crystal  space group  case  method  Einstein frequency along the stiffest axis (all other atoms fixed) [cm⁻¹]  single-atom vibrational frequency along the axis of intermediate stiffness with all other atoms frozen [cm⁻¹]  ν̃_E (softest axis, all other atoms fixed) [cm⁻¹]
β-Si3N4  P6_3/m  defect pair of a Mg-for-Si substitution and a vacant N site, charge +1, Cs symmetry, atom: the defect's Mg, with 3 N as neighbours  r²SCAN  519  474  203